GaAl (space group Aem2) by MACE-MPA-0 (machine-learned potential) → ΔHf 0.1 eV atom⁻¹
Sn₂Si₂CGe₃ (space group Cmm2, no. 35) by SevenNet-l3i5 (machine-learned potential) → ΔHf 0.2 eV atom⁻¹
La₃Ge₂N₃O₄ (space group Immm, no. 71) by MACE-MPA-0 (machine-learned potential) → ΔHf -1.9 eV atom⁻¹
GeSi₆C₇ (space group R3m, no. 160) by PET-MAD-S 1.6 (machine-learned potential) (remark: doubtful: it includes the strain energy of another functional's geometry) → ΔHf 0.7 eV atom⁻¹
RuCo3NiSi10 (space group Imm2) by r²SCAN → ΔHf -0.4 eV atom⁻¹
MgCdZnO₃ (space group Imm2, no. 44) by MACE-MPA-0 (machine-learned potential) → ΔHf -1.8 eV atom⁻¹
Ag2ZnSnS4 (space group Pmn21) by LDA (remark: doubtful: it includes the strain energy of another functional's geometry) → ΔHf -0.4 eV atom⁻¹
W₂MoSnS₈ (space group P6̄m2, no. 187) by r2SCAN+rVV10 (remark: doubtful: it includes the strain energy of another functional's geometry) → ΔHf -0.7 eV atom⁻¹